Calculated properties

Calculations on Hf<sub>3</sub>S<sub>8</sub>Sn in No. 10 with WC (remark: doubtful: it includes the strain energy of another functional's geometry) yield an energy of formation of -1.38 eV/atom.
With PET-OMat-S (machine-learned potential), we obtain for HgMn<sub>2</sub>Pb in No. 123 (remark: not the ground state) a shear modulus (Hill average) of 7.77 GPa, a Young's modulus (Hill average) of 22.02 GPa, a Poisson's ratio (Hill average) of 0.416, a longitudinal speed of sound in a polycrystal of 2.267 km/s, a transverse speed of sound in a polycrystal of 0.860 km/s and an elastic Debye temperature of 106.2 K.
Calculations on FeB-type NiY in No. 62 (pressure: 2.5 GPa) with DFT-PBEsol yield a density of states within about 0.2 eV of the Fermi level of 0.739 states/eV per atom and a melting point of 1352 K. In the lab, NiY (FeB type, Pnma) at ambient pressure shows a melting point of 1070 °C.
With DFT-PBE, we obtain for Mo<sub>2</sub>NbO<sub>10</sub>Ti in No. 99 an energy of formation of -2.34 eV/atom.